First-principles data

| Compound | Symmetry | Method | RPA surface energy [J m⁻²] |
|---|---|---|---|
| V2ZnC | P63/mmc | RPA on RPBE's orbitals, for r2SCAN's lowest face | 2.09 |